WCr4Ga (F-43m), Pb substituting for Ga, 1 in 4 by HSEsol → density of states within about 0.4 eV of the Fermi level 0.436 states/eV per atom
InPd2Hf (P4/mmm), neutral point defect Hf_In, 32 atoms per supercell by DFT (r2SCAN) → density of states within about 0.4 eV of the Fermi level 0.455 states/eV per atom
NiFr2Cl6(1 1 0) (Fm-3m), 10.9 Å thick film by DFT-PBEsol → calculated smallest direct gap 0.707 eV
InNbTi2(1 1 0) (Fm-3m), 9.2 Å thick film by DFT-PBEsol → surface energy 1.94 J/m²
GaAg2Sr2(1 0 0) (C2/c), 5.0 Å thick film by HISS → density of states within about 0.2 eV of the Fermi level 0.620 states/eV per atom
Nb2Pd4TlGa (Pmmm) by PET-MAD-S 1.6 (machine-learned potential) → volume 16.6 Å³ per atom
Ni2PtCo3(0 0 1) (I4_1/amd), 15.8 Å thick film by PBEsol+DMFT → calculated band gap 0.00 eV
NiCo2Mo (I-4m2) by DFT-PBEsol → bulk modulus 270 GPa
InAg2(0 0 1) (Pnma), 13.2 Å thick film by HISS → density of states within about 0.2 eV of the Fermi level 0.323 states/eV per atom
Ga2In3P4As (I-4m2) by DFT (r2SCAN) → lattice constant a 4.061 Å, lattice constant c 29.04 Å
LaPSe (Pnma) by PET-OMAD-S+D3(BJ) (machine-learned potential) → energy of formation -1.45 eV per atom
Au3PdZr2 (P4mm), point defect Ni_Pd, 1/4 substitution by DFT (r2SCAN) → density of states within about 0.4 eV of the Fermi level 0.381 states/eV per atom
GaZnAsS(11-20) (R3m), 5.9 Å thick film by SG4 (remark: doubtful: it includes the strain energy of another functional's geometry) → surface energy 0.57 J/m²
Sc3In5 (Cmmm), neutral In vacancy (site 1 of 3), 32-atom cell by DFT (r2SCAN) → mean outward shift of the defect site's first shell of neighbours -0.054 Å, largest shift of a host atom 0.127 Å
AgTeCl2F4 (I4/mmm) by r²SCAN-L (remark: doubtful: it includes the strain energy of another functional's geometry) → energy of mixing from AgTeF6 and AgTeCl6 in the Fm-3m structure -11.51 meV/atom
Zn2SrRb2SeS3 (Cm) by GW (G0W0 from HSE06) → calculated band gap 3.94 eV